{"compound": "ZnInGaTe2S2", "space_group": "P1", "method": "r2SCAN+rVV10 shifted to the HSE06 gap", "n(589 nm) at 7° from the a axis": 2.88, "refractive index at 589 nm in a direction 44° from the b axis": 2.95, "principal index of refraction at λ = 589 nm with vibration direction 26° from c": 3.15}
{"compound": "Sr6N2Po3", "space_group": "I4/mmm", "method": "r2SCAN+rVV10 shifted to the HSE06 gap", "ordinary refractive index at 589 nm": 2.70, "n_c(589 nm)": 2.77}
{"compound": "α-mercuric chromate", "method": "r2SCAN shifted to the HSE06 gap", "n(589 nm, E ⊥ ab)": 2.33, "n (E ∥ b, λ = 589 nm)": 2.35, "n (E ∥ a, λ = 589 nm)": 2.47}
{"compound": "rubidium beryllium selenide Rb2Be3Se4", "space_group": "Ibam", "method": "r2SCAN shifted to the HSE06 gap", "n (E ∥ a, λ = 589 nm)": 2.23, "n (E ∥ b, λ = 589 nm)": 2.23, "n_c(589 nm)": 2.17}
{"compound": "C8H9CuF8N4Sb", "space_group": "P4/nmm", "method": "r2SCAN+rVV10 shifted to the HSE06 gap", "ordinary refractive index at 589 nm": 1.64, "n_c(589 nm)": 1.71}
{"compound": "magnesium zinc tungsten nitride Mg2ZnWN4", "space_group": "I-42m", "method": "r2SCAN shifted to the HSE06 gap", "ordinary refractive index at 589 nm": 2.42, "n_c(589 nm)": 2.30}
{"compound": "KAu(NO3)4", "space_group": "P21/c", "method": "r2SCAN shifted to the HSE06 gap", "n (E ∥ b, λ = 589 nm)": 1.69, "principal index of refraction at λ = 589 nm with vibration direction 57° from c": 1.82, "n(589 nm) at 27° from the a axis": 1.85}
{"compound": "scandium tin telluride Sc2SnTe4", "space_group": "C2/m", "method": "r2SCAN+rVV10 shifted to the HSE06 gap", "principal index of refraction at λ = 589 nm with vibration direction 14° from c": 4.20, "n(589 nm) at 11° from the a axis": 4.55, "n (E ∥ b, λ = 589 nm)": 5.13}
{"compound": "titanium palladium antimonide Ti3Pd4Sb4", "space_group": "I-42m", "method": "r2SCAN shifted to the HSE06 gap", "ordinary refractive index at 589 nm": 4.97, "n_c(589 nm)": 4.93}
{"compound": "sodium cerium uranium selenide Na3Ce2USe6", "space_group": "C2/m", "method": "r2SCAN+rVV10 shifted to the HSE06 gap", "n (E ∥ b, λ = 589 nm)": 2.29, "n (E ∥ a, λ = 589 nm)": 2.31, "n(589 nm, E ⊥ ab)": 2.35}
{"compound": "TiOSCl6", "space_group": "P-1", "method": "r2SCAN+U+rVV10 shifted to the HSE06 gap", "refractive index at 589 nm in a direction 33° from the b axis": 1.90, "principal index of refraction at λ = 589 nm with vibration direction 29° from c": 2.09, "principal index of refraction at λ = 589 nm with vibration direction 61° from c": 2.13}
{"compound": "C5H6BrNO4S", "space_group": "P21/c", "method": "r2SCAN+rVV10 shifted to the HSE06 gap", "n(589 nm) at 30° from the a axis": 1.65, "n (E ∥ b, λ = 589 nm)": 1.67, "principal index of refraction at λ = 589 nm with vibration direction 55° from c": 1.91}
{"compound": "K2UOS3", "space_group": "Immm", "method": "r2SCAN shifted to the HSE06 gap+SOC", "n (E ∥ a, λ = 589 nm)": 2.49, "n (E ∥ b, λ = 589 nm)": 2.11, "n_c(589 nm)": 2.96}
{"compound": "NaPu(HF2)2F2", "space_group": "P21/c", "method": "r2SCAN shifted to the HSE06 gap", "principal index of refraction at λ = 589 nm with vibration direction 50° from c": 1.43, "n (E ∥ b, λ = 589 nm)": 1.43, "n(589 nm) at 32° from the a axis": 1.48}
{"compound": "Ag2HfS3", "space_group": "C2/m", "method": "r2SCAN shifted to the HSE06 gap", "refractive index at 589 nm nearly normal to the ab plane": 3.19, "n (E ∥ b, λ = 589 nm)": 3.23, "n(589 nm) at 9° from the a axis": 3.26}
{"compound": "SbB2O4F", "space_group": "P32", "method": "r2SCAN shifted to the HSE06 gap", "ordinary refractive index at 589 nm": 1.87, "n_c(589 nm)": 1.92}
{"compound": "CsLa(SeO3)2", "space_group": "C2/c", "method": "r2SCAN shifted to the HSE06 gap", "principal index of refraction at λ = 589 nm with vibration direction 32° from c": 1.76, "n(589 nm) at 51° from the a axis": 1.86, "n (E ∥ b, λ = 589 nm)": 1.87}
{"compound": "potassium lanthanum manganese telluride KLaMnTe3", "space_group": "Cmcm", "method": "r2SCAN+rVV10 shifted to the HSE06 gap", "n (E ∥ a, λ = 589 nm)": 2.86, "n (E ∥ b, λ = 589 nm)": 2.60, "n_c(589 nm)": 2.90}
{"compound": "bismuth tantalate (BiTaO4)", "space_group": "Cm", "method": "r2SCAN shifted to the HSE06 gap+SOC", "principal index of refraction at λ = 589 nm with vibration direction 11° from c": 2.20, "n (E ∥ b, λ = 589 nm)": 2.24, "n(589 nm) at 16° from the a axis": 2.27}
{"compound": "alpha-LaS2", "space_group": "P21/c", "method": "r2SCAN shifted to the HSE06 gap", "n(589 nm) at 3° from the a axis": 2.76, "n (E ∥ b, λ = 589 nm)": 2.96, "refractive index at 589 nm nearly normal to the ab plane": 3.21}
{"compound": "KCm2NbO6", "space_group": "C2/m", "method": "r2SCAN shifted to the HSE06 gap", "principal index of refraction at λ = 589 nm with vibration direction 26° from c": 2.05, "n(589 nm) at 10° from the a axis": 2.07, "n (E ∥ b, λ = 589 nm)": 2.07}
{"compound": "bismuth gallium chromium oxide Bi2Ga2Cr2O9", "space_group": "Pbam", "method": "r2SCAN+U shifted to the HSE06 gap", "n (E ∥ a, λ = 589 nm)": 2.15, "n (E ∥ b, λ = 589 nm)": 2.15, "n_c(589 nm)": 2.14}
{"compound": "Cr(NH3)4ICl2", "space_group": "C2/m", "method": "r2SCAN+U+rVV10 shifted to the HSE06 gap", "principal index of refraction at λ = 589 nm with vibration direction 34° from c": 1.74, "n (E ∥ b, λ = 589 nm)": 1.75, "n(589 nm) at 15° from the a axis": 1.84}
{"compound": "C12N2F10", "space_group": "C2/c", "method": "r2SCAN+rVV10 shifted to the HSE06 gap", "n(589 nm) at 47° from the a axis": 1.43, "n (E ∥ b, λ = 589 nm)": 1.90, "principal index of refraction at λ = 589 nm with vibration direction 40° from c": 2.67}